DFT results

aqueous cleavage of the Si-O bond of SiF3-OSi(CH3)3 (a cluster model of a silylated oxide or low-k film) by water, in neat water with 3 additional explicit waters, associative route by r²SCAN-D4/SMD//B3LYP-D4 (remark: this method missed its lab check; a lower path may exist) → free energy of activation ΔG<sub>act</sub> (25 °C, max. rise from reactants or any prior minimum) 67.0 kJ mol⁻¹, decadic logarithm of the Eyring–Polanyi rate per bond in s⁻¹ at 25 °C in neat water 1.1
the aqueous cleavage of the Si-Cl bond of Si(OH)3-Cl by OH⁻, 3 further explicit waters, etchant at 1 mol/L, direct path with no adduct by r²SCAN-D4/SMD//B3LYP-D4 (remark: this method missed its lab check) → free energy of activation ΔG<sub>act</sub> (25 °C, max. rise from reactants or any prior minimum) 42.6 kJ mol⁻¹, log10 of the reaction rate per bond in 1/s from the Eyring equation at 25 °C with 1 M etchant 5.3
Y–O bond cleavage in Y(OH)F(H<sub>2</sub>O)-OY(OH)<sub>2</sub>(H<sub>2</sub>O) (a cluster model of Y<sub>2</sub>O<sub>3</sub>) by HF<sub>2</sub>⁻ in aqueous solution, plus 3 explicit H2O, etchant conc. 1 M, route beginning with attachment of the incoming group to the metal by r²SCAN-D4/SMD//B3LYP-D4 (remark: this method missed its lab check; rough, as its top isn't a saddle; the metal has fewer neighbors than in many solids, so may react far more easily than its film; the metal may hold too few waters; ωB97M-V's barriers on metals are below measured ones; forms with a further bridge, which can be much lower, were left out) → free energy of activation ΔG<sub>act</sub> (25 °C, max. rise from reactants or any prior minimum) 36.1 kJ mol⁻¹, log10 of the reaction rate per bond in 1/s from the Eyring equation at 25 °C with 1 M etchant 6.5
breaking of the Si-O bond in a cluster model of SiO<sub>2</sub>, Si(OH)F<sub>2</sub>-OSiH<sub>3</sub>, by aqueous H<sub>2</sub>O<sub>2</sub> along a pathway that preserves the latter's O-O bond, 3 additional explicit waters, etchant concentration 1 mol/L, associative mechanism, alternative to the lowest-energy path located by LC-ωPBE-D3(BJ)/SMD//B3LYP-D4 (remark: this method missed its lab check) → free energy of activation ΔG<sub>act</sub> (25 °C, max. rise from reactants or any prior minimum) 75.6 kJ mol⁻¹
Si-Si bond cleavage in Si(SiH<sub>3</sub>)(OH)<sub>2</sub>-SiH<sub>3</sub> (a cluster model of silicon) by H<sub>2</sub>F<sub>3</sub>⁻ in aqueous solution, 3 additional explicit waters, etchant concentration 1 mol/L, associative mechanism, alternative to the lowest-energy path located by LC-ωPBE-D3(BJ)/SMD//B3LYP-D4 (remark: this method missed its lab check) → free energy of activation ΔG<sub>act</sub> (25 °C, max. rise from reactants or any prior minimum) 81.0 kJ mol⁻¹
aqueous-phase oxidation of Ge(SiH<sub>3</sub>)F<sub>2</sub>-SiH<sub>3</sub> (a model cluster for SiGe) with H<sub>2</sub>O<sub>2</sub> at the Ge-Si bond, microsolvated by 3 additional H2O, c(etchant) = 1 mol/L, oxidation in multiple steps by PBE0-D3(BJ)/SMD//B3LYP-D4 (remark: this method missed its lab check; ωB97M-V's barriers for Ge and SiGe are far above those from measured etch rates) → free energy of activation ΔG<sub>act</sub> (25 °C, max. rise from reactants or any prior minimum) 72.1 kJ mol⁻¹, log10 of the reaction rate per bond in 1/s from the Eyring equation at 25 °C with 1 M etchant 0.2
SiF<sub>3</sub>-OGe(OH)<sub>3</sub> + H<sub>3</sub>O⁺ acid hydrolysis reaction (aqueous, Si-O cleavage, SiGe oxide cluster model), explicit solvation by 3 further H2O, 1 mol dm⁻³ etchant, by an associative mechanism by ωB97M-V/SMD//B3LYP-D4 (remark: this method missed its lab check; probably too high, as the hydronium must stay beside the bond) → free energy of activation ΔG<sub>act</sub> (25 °C, max. rise from reactants or any prior minimum) 57.9 kJ mol⁻¹, log10 of the reaction rate per bond in 1/s from the Eyring equation at 25 °C with 1 M etchant 2.7, log10 k<sub>Eyring</sub> (second order, per bond, k in L mol⁻¹ s⁻¹, dilute limit, 25 °C) 2.7
H<sub>3</sub>PO<sub>4</sub>-facilitated splitting of the Si–N linkage of SiF<sub>3</sub>-N(SiH<sub>3</sub>)<sub>2</sub> (a molecular model of silicon nitride) by water in aqueous media, 3 additional explicit waters, etchant concentration 1 mol/L, associative mechanism, alternative to the lowest-energy path located by ωB97M-V/SMD//B3LYP-D4 (remark: this method missed its lab check; ωB97M-V's Si-N barriers are far below those from measured etch rates) → free energy of activation ΔG<sub>act</sub> (25 °C, max. rise from reactants or any prior minimum) 51.4 kJ mol⁻¹
the aqueous cleavage of the Ga-O bond of Ga(OH)2(H2O)-OZn(OH)(H2O)2 (a cluster model of an oxide of In, Ga, Zn or Sn, such as IGZO or ITO) by water, 3 further explicit waters, in pure water, hydrolysis by ωB97M-V/C-PCM//B3LYP-D4 (remark: this method missed its lab check; the metal has fewer neighbors than in many solids, so may react far more easily than its film; the metal may hold too few waters; ωB97M-V's barriers on metals are below measured ones; forms with a further bridge, which can be much lower, were left out) → free energy of activation ΔG<sub>act</sub> (25 °C, max. rise from reactants or any prior minimum) 53.6 kJ mol⁻¹, decadic logarithm of the Eyring–Polanyi rate per bond in s⁻¹ at 25 °C in neat water 3.4
oxidative attack of H<sub>2</sub>O<sub>2</sub> on the Si–Si bond of Si(OH)F<sub>2</sub>–SiH<sub>3</sub> (a cluster representing silicon) in water, microsolvated by 3 additional H2O, c(etchant) = 1 mol/L, oxidation in multiple steps by PBE0-D3(BJ)/SMD//B3LYP-D4 (remark: this method missed its lab check) → free energy of activation ΔG<sub>act</sub> (25 °C, max. rise from reactants or any prior minimum) 61.6 kJ mol⁻¹, log10 of the reaction rate per bond in 1/s from the Eyring equation at 25 °C with 1 M etchant 2.0
aqueous B(OH)<sub>2</sub>-OSi(OH)<sub>3</sub> + H2O reaction with H<sub>3</sub>PO<sub>4</sub> assistance (B-O cleavage, borosilicate glass cluster model), explicit solvation by 3 further H2O, 1 mol dm⁻³ etchant, by an associative mechanism by r²SCAN-D4/SMD//B3LYP-D4 (remark: this method missed its lab check) → free energy of activation ΔG<sub>act</sub> (25 °C, max. rise from reactants or any prior minimum) 47.1 kJ mol⁻¹, log10 of the reaction rate per bond in 1/s from the Eyring equation at 25 °C with 1 M etchant 4.5
the aqueous cleavage of the Si-O bond of Si(OSiH3)2Cl-OSiH3 (a cluster model of SiO2) by H3PO4, 3 further explicit waters, etchant at 1 mol/L, associative path by r²SCAN-D4/SMD//B3LYP-D4 (remark: this method missed its lab check) → free energy of activation ΔG<sub>act</sub> (25 °C, max. rise from reactants or any prior minimum) 68.9 kJ mol⁻¹, log10 of the reaction rate per bond in 1/s from the Eyring equation at 25 °C with 1 M etchant 0.7